DFT results

With r²SCAN, we obtain for monoclinic LuCrO4Cl (No. 12) a heat of formation of -2.49 eV per atom.

Calculations on trigonal intermetallic V4MoMn (No. 164) with r²SCAN yield a heat of formation of -0.10 eV per atom.

Calculations on triclinic rubidium plutonium tin bromide RbPuSn2Br8 (No. 2) with r²SCAN+U yield a heat of formation of -1.38 eV per atom.

Calculations on GdNp2O2Se3 (I4/mmm) with r²SCAN yield a heat of formation of -2.67 eV per atom.

Calculations on Zr2ON2 (C2) with r²SCAN yield a heat of formation of -2.32 eV per atom.

Experiment gives Bi2O3 (P21/c) a formation enthalpy of -137.1 kcal/mol, or -1.189 eV/atom (291 K). Calculations on orthorhombic Bi2O3 (bismuth trioxide) (No. 43) with r²SCAN yield a heat of formation of -1.13 eV per atom.

Calculations on cubic barium plutonium oxide BaPu2O4 (No. 227) with r²SCAN+U yield a heat of formation of -3.34 eV per atom.

With r²SCAN, we obtain for RuRh9Pt2 (P4/mmm) a heat of formation of -0.01 eV per atom.